Calculated properties

* GaGeS (space group R-3m): r2SCAN+rVV10 electron band mass 0.17 mₑ
* RbKMgCl4 (space group I4mm): r2SCAN+rVV10 principal EFG component Vzz at the Rb site -1.40 ×10²¹ V/m², EFG asymmetry parameter η at the Rb site 0.00, absolute value of eQV_zz/h at the rubidium nucleus 4.53 MHz, highest Rb NQR frequency 2.26 MHz, principal EFG component Vzz at the K site -0.48 ×10²¹ V/m², EFG asymmetry parameter η at the K site 0.00